First-principles data

## polar orthorhombic HfO2 in Pca21, complex of Ti replacing Hf and Si replacing Hf, in its lowest form at each charge
HSE06 results
remark: the supercell may bias an open shell's anisotropy; not checked against measurements
ΔE^f (q = -1, E_F = E_v, hydrostatic, ΔV/V_0 = -1.5%): -105 meV
ΔE^f (q = -1, E_F = E_v, hydrostatic, ΔV/V_0 = +1.5%): 83 meV
ΔE_form (-2% biaxial strain, (001) plane, q = -1, E_F at VBM): -183 meV
ΔE_form (+2% biaxial strain, (001) plane, q = -1, E_F at VBM): -113 meV
ΔE_f (q = -1, E_F = E_VBM) at -1% strain under uniaxial stress along [100]: 58 meV
ΔE_f (q = -1, E_F = E_VBM) at +1% strain under uniaxial stress along [100]: -84 meV

## 4H-CSi, complex of Be replacing Si and Al replacing Si, in its lowest form at each charge
HSE06 results
remark: the pair may not be bound; not checked against measurements
ΔE^f (q = -2, E_F = E_v, hydrostatic, ΔV/V_0 = -1.5%): 77 meV
ΔE^f (q = -2, E_F = E_v, hydrostatic, ΔV/V_0 = +1.5%): -83 meV
ΔE_form (-2% biaxial strain, (001) plane, q = -2, E_F at VBM): 4 meV
ΔE_form (+2% biaxial strain, (001) plane, q = -2, E_F at VBM): -444 meV
change in defect formation energy at -1% strain under uniaxial stress along [100] for charge state -2, most favorable orientation, Fermi level at the VBM: -108 meV
change in defect formation energy at +1% strain under uniaxial stress along [100] for charge state -2, most favorable orientation, Fermi level at the VBM: -130 meV